Simulation summary

crystal	space group	system	method	remark	result
ordered SrS₀.₂Se₀.₈	I4/mmm, no. 139	-	rMS-RPBEl	doubtful: it includes the strain energy of another functional's geometry	ΔEf -2.1 eV atom⁻¹
MnCo₂Al	Fm3̄m, no. 225	Cu-for-Mn substitution (CuMn), 1 in 8	DFT (r2SCAN)	-	electronic density of states near the Fermi level (within about 0.4 eV) 0.691 states/eV per atom; spin polarisation near the Fermi level 5.75 %; net spin magnetization integrated over the cell 33.52 Bohr magnetons; largest local spin magnetic moment μ_spin 3.022 Bohr magnetons
Ba₄RhO	P2/m, no. 10	neutral Rh monovacancy (VRh), 24-atom cell, from the pure elements	DFT (r2SCAN)	-	E_f 0.9 eV
Pt₄Pd₃	Immm, no. 71	neutral Pd monovacancy (VPd) (next to 2 Pd and 10 Pt), 35-atom cell	hybrid DFT (HSE06)	-	electronic density of states near the Fermi level (within about 0.4 eV) 1.164 states/eV per atom
SrPdMnGe₂	I4̄m2, no. 119	neutral Pd monovacancy (VPd), 25-atom cell	vdW-DF-C09	-	electronic density of states near the Fermi level (within about 0.4 eV) 0.557 states/eV per atom; spin polarisation near the Fermi level 10.58 %; net spin magnetization integrated over the cell 15.99 Bohr magnetons; largest local spin magnetic moment μ_spin 3.343 Bohr magnetons
HfTi2Si3	C2	-	DFT (r2SCAN)	-	density ρ 6.386 g cm⁻³; mean distance to the closest neighbouring atom 2.489 Å; lattice constant a 8.114 Å; cell length b 9.520 Å; unit-cell edge length c 5.113 Å; lattice angle β of the conventional cell 109.3 degrees
TaWMoSi₆	I4mm, no. 107	-	DFT (r2SCAN)	-	ΔEf -0.4 eV atom⁻¹
α-quartz GeO2	P3121	(10-11) surface, 13.8 Å film	DFT (r2SCAN)	-	VBM depth below vacuum 7.9 eV
HfTiMoPd	P4mm	-	BLYP	-	electronic density of states near the Fermi level (within about 0.2 eV) 0.659 states/eV per atom; average vF 3.484 10⁵ m/s
In2AlN2As	Imm2	neutral F interstitial, 30-atom cell	DFT (r2SCAN)	-	electronic density of states near the Fermi level (within about 0.4 eV) 0.086 states/eV per atom
Mg3ScPt12	P4/mmm	neutral Mg-on-Pt antisite (site 3 of 5), 32-atom cell, from the pure elements	DFT (PBEsol)	-	E_f -0.6 eV
InAl₇P₂As₆	Pm, no. 6	Cd-for-Al substitution (CdAl) (site 6 of 7), 1 in 14	SevenNet-0 (machine-learned potential)	-	energy of substitution 0.9 eV